| Formula | Method | Remark | Result |
|---|---|---|---|
| amorphous Ta₀.₄₄Si₀.₃₆La₀.₂O₁.₀₆N₀.₇₁ | a learned potential | - | density 6.124 g/cm³; number density 70.67 atoms/nm³; mean coordination of the cations 5.271 |
| amorphous Si₀.₆₁Al₀.₃₉O₁.₃₁N₀.₃₃ | r2SCAN with HSE06's shift | a learned potential made the glass | calculated Tauc gap 5.76 eV; refractive index at 633 nm 1.648 |
| amorphous Ge₁₅Te₈₅ (at.%) | r2SCAN+D3 | a learned potential made the glass | formation energy 0.0873 eV/atom |
| amorphous HfO₂–ZrO₂–Nb₂O₅ (74.1 mol% HfO₂, 20.1 mol% ZrO₂, 5.8 mol% Nb₂O₅) | r2SCAN with HSE06's shift | a learned potential made the glass | calculated Tauc gap 4.58 eV; refractive index at 633 nm 2.149 |
| amorphous Ti89Si11 oxide | r2SCAN+rVV10 | a learned potential made the glass | density 3.675 g/cm³; Young's modulus 106 GPa; mean coordination of the cations 5.40; mean bond length 1.909 Å; formation energy -3.24 eV/atom |
| amorphous SiO₂–GeO₂–B₂O₃ (67 mol% SiO₂, 28.3 mol% GeO₂, 4.7 mol% B₂O₃) | r2SCAN with HSE06's shift | a learned potential made the glass | calculated Tauc gap 6.08 eV; refractive index at 633 nm 1.498 |
| amorphous As₂₇Sb₁₈Te₄₅.₁Se₉.₉ (at.%) | r2SCAN+D3 | a learned potential made the glass | formation energy 0.0368 eV/atom |
| amorphous ZnO–Ga₂O₃–GeO₂ (57.5 mol% ZnO, 14.9 mol% Ga₂O₃, 27.6 mol% GeO₂) | DFT-r2SCAN | a learned potential made the glass | static dielectric constant 11.1 |